Q: What does rev-vdW-DF2 give for the PF3 adsorbate on the Co/Si-terminated CoSi(100) facet?
A: The shortest bond from adsorbate P to surface Co is 2.06 Å and the F-P bond length within the adsorbate is 1.58 Å.